DFT (r2SCAN) predicts that the 11 O atoms (those within 4 Å of the defect) at interstitial H (charge -1; as H on metal; nearest metals In at 1.9 Å, In at 1.9 Å, Ga at 3.2 Å, Ga at 3.3 Å and Ga at 3.3 Å) in a-InGaZnO (In:Ga:Zn = 3:1:1) (remark: not checked against measurements; a learned potential made the glass; usually not the lowest form at this charge; without the cell's charged background, about 0.2 eV higher per unit of positive charge) has an average initial-state O 1s BE shift vs. the same atoms in the defect-free cell of -0.13 eV.

DFT (r2SCAN) gives the 20 O atoms (those within 4 Å of the defect) at an O vacancy with one H 3.7 Å away (charge +1; as H on metal; the missing O was bonded to 3 In and 1 Zn; the metals nearest to the vacant site are Zn at 1.6 Å, In at 2.1 Å, In at 2.6 Å, Zn at 3.0 Å and In at 3.0 Å) in a-InGaZnO (In:Ga:Zn = 5:1:3) (remark: not checked against measurements; a learned potential made the glass; without the cell's charged background, about 0.2 eV higher per unit of positive charge) an average initial-state O 1s BE shift vs. the same atoms in the defect-free cell of 0.03 eV.

DFT (r2SCAN) predicts that the 15 non-hydroxyl O atoms (those within 4 Å of the defect) at interstitial H (charge +1; as a hydroxyl; nearest metals Ga at 2.4 Å, Ga at 2.4 Å, In at 2.8 Å, In at 2.9 Å and Ga at 3.0 Å) in a-InGaO (In:Ga = 1:1) (remark: not checked against measurements; a learned potential made the glass; includes a lasting rearrangement of the glass; without the cell's charged background, about 0.2 eV higher per unit of positive charge) has an average initial-state O 1s BE shift vs. the same atoms in the defect-free cell of 0.19 eV.